[r2SCAN+rVV10] SiO₂ (amorphous, Si:OH = 6:1, model formula Si₃₆O₇₅H₆), one Ar atom, guest stationary in the most stable position of one cell, its centre 3.29 Å from the nearest atom of the empty glass, nearest guest–host pair Ar–O at 3.30 Å (remark: the glass is a bond-switching model): QTAIM charge of Ar = 0.00 e, maximum displacement d_max of any glass atom = 0.01 angstrom, glass deformation energy E_def = 0.00 eV
[r2SCAN+rVV10] hydrogenated amorphous silicon carbon nitride (SiCN:H) with 21 at.% H (model composition Si₄₆N₃₂C₂₆H₂₈), one Ar atom, TS structure at the bottleneck window of one cell, a ring made up of 11 Si, 5 C and 6 N, centered 1.69 Å from the nearest atom of the guest-free glass, shortest contact r(Ar···H) = 2.24 Å (remark: the glass is a bond-switching model): QTAIM charge of Ar = -0.02 e, maximum displacement d_max of any glass atom = 0.75 angstrom, glass deformation energy E_def = 0.48 eV
[r2SCAN+rVV10] hydrogenated amorphous Si network (H₁₂Si₁₀₈) in which 10% of the atoms are H, one Ar atom, TS geometry, diffusion bottleneck of a single cell, 11-atom Si ring, center 0.77 Å from the nearest atom of the guest-free host, shortest contact d(Ar–H) = 2.27 Å (remark: a learned potential made the glass): QTAIM charge of Ar = -0.08 e, maximum displacement d_max of any glass atom = 1.54 angstrom, glass deformation energy E_def = 1.49 eV
[r2SCAN+rVV10] non-crystalline Al₂O₃, one Ar atom, at the barrier top in a single cell's bottleneck, within a ring of 5 Al and 5 O, centred 1.9 Å from the nearest atom of the undeformed glass, tightest contact 2.46 Å between Ar and Al (remark: a learned potential made the glass; bonds of the glass change): QTAIM charge of Ar = -0.07 e, maximum displacement d_max of any glass atom = 1.53 angstrom, glass deformation energy E_def = 3.02 eV, residual strain energy E_strain after removing the gas = 2.25 eV
[r2SCAN+rVV10] amorphous ZrO2, one Ar atom, at one cell's lowest site, centred 1.65 Å from the nearest atom of the undisturbed glass, closest contact Ar to O 2.69 Å, at rest (remark: a learned potential made the glass; bonds of the glass change): QTAIM charge of Ar = -0.04 e, maximum displacement d_max of any glass atom = 1.46 angstrom, glass deformation energy E_def = 1.11 eV, residual strain energy E_strain after removing the gas = 0.16 eV
[r2SCAN+rVV10] a-SiOₓ (x = 1.75, Si₄₀O₇₀ model), one Ar atom, guest stationary in the most stable position of one cell, its centre 3.38 Å from the nearest atom of the empty glass, nearest guest–host pair Ar–O at 3.41 Å (remark: the glass is a bond-switching model): QTAIM charge of Ar = 0.00 e, maximum displacement d_max of any glass atom = 0.03 angstrom, glass deformation energy E_def = 0.00 eV
[DFT (r2SCAN)] cubic NTi (No. 225), interstitial Ar diffusion, between jumps Ar replaces a lattice N and forces it out, taken at the rate-limiting saddle for 3D migration, where Ar adjoins 4 N and 4 Ti and host N lies off the regular sites: net Bader charge of argon = -0.22 e, volume of the Ar atom's Bader basin = 11.6 Å3
[DFT (r2SCAN)] CuAl2 (I4/mcm), Ar migration by the interstitial mechanism, at the highest saddle for diffusion in three dimensions, Ar next to 4 Al and 2 Cu, host Al displaced off the lattice sites: net Bader charge of argon = -0.40 e, volume of the Ar atom's Bader basin = 16.4 Å3
[r2SCAN+rVV10] densified a-SiO₂, one Ar atom, at the saddle point of the hop through one cell's limiting aperture, a ring window of 7 Si and 7 O atoms, centered 1.83 Å from the closest atom of the undeformed glass, nearest contact Ar–O 2.43 Å (remark: the glass is a bond-switching model): QTAIM charge of Ar = -0.02 e, maximum displacement d_max of any glass atom = 0.63 angstrom, glass deformation energy E_def = 1.51 eV
[r2SCAN+rVV10] hydrogenated amorphous carbon with 36 atomic percent hydrogen (simulated as C₉₆H₅₄), one Ar atom, guest stationary in the most stable position of one cell, its centre 2.4 Å from the nearest atom of the empty glass, nearest guest–host pair Ar–H at 2.55 Å (remark: the glass is a bond-switching model): QTAIM charge of Ar = -0.02 e, maximum displacement d_max of any glass atom = 0.20 angstrom, glass deformation energy E_def = 0.04 eV
[r2SCAN+rVV10] fluorinated silicate glass (SiOF) containing 7 at.% F (Si₃₆F₈O₆₈ cell), one Ar atom, guest stationary in the most stable position of one cell, its centre 3.13 Å from the nearest atom of the empty glass, nearest guest–host pair Ar–O at 3.19 Å (remark: the glass is a bond-switching model): QTAIM charge of Ar = 0.00 e, maximum displacement d_max of any glass atom = 0.07 angstrom, glass deformation energy E_def = 0.01 eV
[r2SCAN+rVV10] amorphous GeS2, one Ar atom, at one cell's lowest site, centred 3.25 Å from the nearest atom of the undisturbed glass, closest contact Ar to Ge 3.40 Å, at rest (remark: a learned potential made the glass): QTAIM charge of Ar = -0.02 e, maximum displacement d_max of any glass atom = 0.17 angstrom, glass deformation energy E_def = 0.02 eV
[r2SCAN+rVV10] amorphous hydrogenated silicon carbide (a-SiC:H) containing 42 at.% hydrogen (Si₄₀C₄₄H₆₀ model), one Ar atom, guest stationary in the most stable position of one cell, its centre 2.14 Å from the nearest atom of the empty glass, nearest guest–host pair Ar–H at 2.22 Å (remark: the glass is a bond-switching model): QTAIM charge of Ar = -0.02 e, maximum displacement d_max of any glass atom = 0.24 angstrom, glass deformation energy E_def = 0.12 eV
[r2SCAN+rVV10] amorphous SiBCN with 8% H (modelled as Si28B24N54C8H10), one Ar atom, at one cell's bottleneck, in a ring of 4 Si, 4 B, 2 C and 6 N atoms, centred 1.71 Å from the nearest atom of the undisturbed glass, closest contact Ar to H 2.22 Å, at the transition state (remark: the glass is a bond-switching model): QTAIM charge of Ar = -0.03 e, maximum displacement d_max of any glass atom = 0.72 angstrom, glass deformation energy E_def = 0.48 eV
[r2SCAN+rVV10] non-crystalline Si₄O₅N₂, one Ar atom, transition state at the bottleneck of one cell, in a ring of 7 Si, 3 N and 4 O atoms, centered 2.15 Å from the nearest atom of the unperturbed glass, shortest contact Ar–O 2.57 Å (remark: a learned potential made the glass): QTAIM charge of Ar = -0.02 e, maximum displacement d_max of any glass atom = 0.44 angstrom, glass deformation energy E_def = 0.48 eV
[r2SCAN+rVV10] porous organosilicate glass (SiCOH) with a CH3:Si ratio of 2:3 (Si₂₇C₁₈O₄₅H₅₄ model), one Ar atom, at the transition state in the bottleneck of one simulation cell, centered 2.94 Å from the nearest atom of the unperturbed glass, shortest contact Ar···H 2.98 Å (remark: the glass is a bond-switching model): QTAIM charge of Ar = 0.00 e, maximum displacement d_max of any glass atom = 0.10 angstrom, glass deformation energy E_def = 0.00 eV